We ran BEEF-vdW on rescaled rev-vdW-DF2 geometries on Ir-for-N substitution at one site 4.3 Å below the TiN(100) surface (remark: the same calculation in rev-vdW-DF2 missed its lab check on pure metals) and found that its E_subst(Ir_N) relative to Ir(s) and NH₃(g) − 3/2 H₂ is 6.75 eV.
We ran RPBE on r2SCAN geometries on amorphous Ru₇₀Ta₃₀ with one Ru atom replaced by Au (mean over sites) (remark: not checked against measurements; a learned potential made the glass) and found that its substitution energy with bulk Au and bulk Ru as reference states is 0.79 eV.
When substitutional W at the Ti site 0.8 Å below the Si/Ti-terminated TiSi(210) surface (axes b < c < a) is calculated with r2SCAN+rVV10 on rescaled rev-vdW-DF2 geometries (remark: the same calculation in rev-vdW-DF2 missed its lab check on pure metals), the substitution energy E_sub (W on the Ti site, elemental solid reference states) is 1.24 eV and the seg. energy (ref. like site at depth 5.1 Å, negative favors this site) is -0.21 eV.
We ran RPBE on rescaled rev-vdW-DF2 geometries on substitutional S at the Si site 2.6 Å below the Si/Ti-terminated Ti₅Si₃(0001) surface (remark: the same calculation in rev-vdW-DF2 missed its lab check on pure metals) and found that its S-for-Si substitutional energy with μ(S) = E(H₂S, gas) − E(H₂, gas) and μ(Si) = E(solid Si) per atom is -0.10 eV.
When boron incorporated at one Al lattice site 5.7 Å beneath the NiAl(100) surface (Al-terminated) is calculated with BEEF-vdW on rescaled rev-vdW-DF2 geometries (remark: the same calculation in rev-vdW-DF2 missed its lab check on pure metals; the clean slab may be magnetic), the formation energy of substitutional B at the Al site relative to BH₃(g) − 3/2 H₂(g) and Al(s) is 1.37 eV.
When amorphous W₂C with one W atom replaced by Be (mean over sites) is calculated with r²SCAN (remark: not checked against measurements; a learned potential made the glass), the substitution energy with bulk Be and bulk W as reference states is 0.05 eV.
When substitutional Pd at the Ni site 3.3 Å below the Ni/Si-terminated NiSi(010) surface (axes b < a < c) is calculated with BEEF-vdW on rescaled rev-vdW-DF2 geometries (remark: the same calculation in rev-vdW-DF2 missed its lab check on pure metals), the incorporation energy of Pd in place of Ni with respect to crystalline Pd and ferromagnetic crystalline Ni is 0.32 eV and the seg. energy (ref. like site at depth 5.0 Å, negative favors this site) is -0.01 eV.
When one Pd atom filling a single Sc vacancy in the top atomic layer of the Sc-terminated (010) facet of ScSi (axes c < a < b) is calculated with BEEF-vdW on rescaled rev-vdW-DF2 geometries (remark: the same calculation in rev-vdW-DF2 missed its lab check on pure metals), the substitution energy E_sub (Pd on the Sc site, elemental solid reference states) is 0.78 eV and the seg. energy (ref. like site at depth 4.8 Å, negative favors this site) is -0.63 eV.